When 1T-HfSe2 (P-3m1) is calculated with DD-r2SCANH with spin-orbit coupling, the DD-r2SCANH minimum direct gap minus fundamental gap is 0.92 eV. When KNH2 (P21/m) is calculated with rev-vdW-DF2, the ΔE_f is -0.39 eV atom⁻¹. As measured, it has a formation enthalpy of -128.9 kJ/mol (single crystal, 298 K). We ran r2SCAN+rVV10 on monoclinic AgMgGaSe3 (Cm) and found that its ρ_calc is 4.84 g/cc, its energy above the convex hull of competing phases is 37 meV per atom and its E_coh is 3.48 eV atom⁻¹. When trigonal Al35ZrN36 (P3m1) is calculated with r2SCAN, the ρ_calc is 3.37 g/cc, the energy above the convex hull of competing phases is 49 meV per atom and the E_coh is 5.81 eV atom⁻¹.